DFT results

Task: estimate the r2SCAN ΔSCF on r2SCAN+rVV10 geometries result for a Zr atom (bonded to 4 Cl, and to 3 N of the surface) of intact adsorbed ZrCl4 on bare β-Si₃N₄ (0001) surface (surface coverage 0.67 nm⁻²) (remark: not checked against measurements; the surface is metastable, as it has a lower form; less sure for a transition metal in a compound).
Answer: initial-state contribution to the Zr 3d5/2 core-level shift relative to Zr bonded to 4 Cl in gas-phase ZrCl₄ -0.08 eV

Task: estimate the r2SCAN ΔSCF on r2SCAN+rVV10 geometries result for a surface Zr atom (bonded to 7 O and H, and to Si of the adsorbate; 1.2 Å below the adsorbate-free surface's top heavy atom) beside reacted SiH2I2 (split into SiH2 (on O and Zr), I (on Zr) and I (with no bond to the surface)) on hydroxylated m-ZrO₂(-111) at a bridging OH coverage of 4.5 nm⁻² (surface coverage 0.75 nm⁻²) (remark: its lab check passed, but had no case like this; other products may be lower; less sure for a transition metal in a compound).
Answer: initial-state contribution to the substrate-referenced zirconium 3d5/2 binding-energy shift 0.27 eV